rhombohedral Ba3As2O8(0001) surface [R-3m, No. 166] by DD-RSH-CAM, as a correction to r2SCAN → IP (DD-RSH-CAM) 6.91 eV, electron affinity (EA) from the DD-RSH-CAM hybrid functional -1.41 eV
monoclinic Y2O5C(0 0 1) surface [C2/c, No. 15] by DD-RSH-CAM, as a correction to r2SCAN+rVV10 → IP (DD-RSH-CAM) 8.24 eV, electron affinity (EA) from the DD-RSH-CAM hybrid functional 0.34 eV
orthorhombic PtSrO3(0 0 1) surface [Pbca, No. 61] by DD-RSH-CAM, as a correction to r2SCAN → IP (DD-RSH-CAM) 5.87 eV, electron affinity (EA) from the DD-RSH-CAM hybrid functional 0.79 eV
Ac2GaN3 [C2/c], (010) surface, against: GaN by DD-RSH-CAM, as a correction to r2SCAN+rVV10 (remark: about 1.3 eV more on a face of like energy) → IP (DD-RSH-CAM) 2.64 eV, electron affinity (EA) from the DD-RSH-CAM hybrid functional -0.24 eV
monoclinic Cs7SbTe2(0 0 1) surface [P2_1/m, No. 11] by DD-RSH-CAM, as a correction to r2SCAN+rVV10 → IP (DD-RSH-CAM) 1.98 eV, electron affinity (EA) from the DD-RSH-CAM hybrid functional 0.30 eV
trigonal Mo2AlCsO8(0001) surface [P-3m1, No. 164] by DD-RSH-CAM, as a correction to r2SCAN+rVV10 → IP (DD-RSH-CAM) 8.50 eV, electron affinity (EA) from the DD-RSH-CAM hybrid functional 0.75 eV